r2SCAN predicts that tetragonal Hg3 Mg3 O8 Zn2 [P4mm] (lattice fixed to that of Mg3Cd3Zn2O8) has a N(E) within ~0.4 eV of E_F of 0.064 states/eV per atom.
LDA (VWN) predicts that tetragonal Co1 Mn2 Ni1 [P4/mmm] has a magnetic moment of 2.17 Bohr magnetons per atom.
r2SCAN gives tetragonal Ga2 Te5 [I4/m] a lowest zone-center optical phonon frequency (negative if imaginary) of 65.82 cm-1, an average electronic part of the relative permittivity of 12.08 and a static refractive index n(0) averaged over directions of 3.476.
Measurements on IBr (Cmc21) find a formation enthalpy of -10.5 kJ/mol, or -0.0544 eV/atom (298 K). r²SCAN+D3(BJ) predicts that IBr [P21/c] (remark: doubtful: it relaxed to a cell whose proportions differ from the given one's by over 8%) has an E_form of -0.39 eV atom⁻¹.
PBEsol predicts that rhombohedral La1 Li1 S1 Te1 [R-3m] (under biaxial strain of +1.5% in the (10-10) plane) has a cell volume per atom of 27.1 Å³/atom.
Experimentally, AgCl (Fm-3m) has a = 5.55 Å (cubic) and a density of 5.6 g/cm³ (cerargyrite). r2SCAN predicts that rock-salt AgCl has a lattice parameter a of 5.545 Å, a crystal density of 5.584 g/cm^3, an average nearest-neighbour interatomic distance of 2.772 Å and an average distance d_avg from Cl to the 6 nearest atoms of 2.772 Å.
PBEsol predicts that delafossite CuAlO2 [R-3m] has an E_form of -2.11 eV atom⁻¹.
r2SCAN predicts that Cu2SnTe3 [Imm2] has a N(E) within ~0.2 eV of E_F of 0.092 states/eV per atom.
r2SCAN predicts that orthorhombic Ga1 N5 Sc4 [Immm] has a lowest zone-center optical phonon frequency (negative if imaginary) of 43.15 cm-1.
PBEsol+D3(BJ) predicts that tetragonal Au1 La2 Sr1 [P4mm] has an E_form of -0.30 eV atom⁻¹.
AM05 predicts that Hf2WCu [P4/mmm] has a N(E) within ~0.2 eV of E_F of 0.907 states/eV per atom and a Fermi-surface average of v_F of 3.949 10⁵ m/s.
WC predicts that Rb2PdF3Cl [Amm2] has an E_form of -1.95 eV atom⁻¹.
LDA (VWN) gives BaNiSn3 [I4mm] (+2% biaxial strain in the (001) plane) a calculated bandgap of 0.00 eV.
r2SCAN gives tetragonal Al2 Ga1 P2 Sb1 [I-4m2] (at 1 GPa) a lowest zone-center optical phonon frequency (negative if imaginary) of 87.00 cm-1, an average lattice thermal conductivity at 300 K of 30.80 W/(m K), an in-plane (⊥ c) lattice thermal conductivity at 300 K of 35.57 W/(m K) and a mean phonon thermal conductivity κ_ph at 300 K, excluding phonon-isotope scattering of 31.80 W/(m K).
PET-OMat-S (machine-learned potential) gives Mg2SeTe [P4/mmm] a single-crystal elastic constant C44 of 33.39 GPa, a Poisson's ratio ν_H in the Hill approximation of 0.235, a polycrystalline longitudinal elastic wave velocity v_l of 4.806 km/s, a shear sound speed (polycrystalline) of 2.827 km/s and a Debye temperature Θ_D from the average sound velocity of 323.7 K.
PBEsol gives GePb9 [R3m] a lowest zone-center optical phonon frequency (negative if imaginary) of 12.46 cm-1.